Calculations on interstitial H in HfTiO4 [P-1] with the study of a defect in HSE06 (on r²SCAN's structures) yield a HSE06 defect acceptor level above the VBM of 4.80 eV, a deepest defect transition level measured from the nearer of the VBM and CBM (HSE06) of 1.01 eV and a H_i donor depth below the CBM, calculated with the HSE06 hybrid functional of 1.01 eV. With r²SCAN, we obtain for the (110) surface of YbPtCu4 [F-43m] a surface formation energy of 1.55 J/m^2.